First-principles data

Q³ α-cristobalite SiO2(101) surface (4.9 SiOH nm⁻²), band of the Si-O stretch of O bonded to Ge and Si (mixed with the bend of OH bonded to Ge; Ge-O stretch of O bonded to Ge and Si; 2 modes per cell) at the reacting site before the step Ge-O-H* + HfCl4 → Ge-O-HfCl3* + HCl (earlier: GeCl4 binds at O-H and loses Cl as HCl, then H2O replaces the grafted group's Cl with OH, releasing HCl (three times)), 1.6 nm² surface cell | r²SCAN+rVV10 | average length of the stretching bonds 1.601 Å | Cartesian harmonic force constant k coupling the two atoms along their bond 28.4 eV/Å² | relative contribution of the named vibration to the band 33 %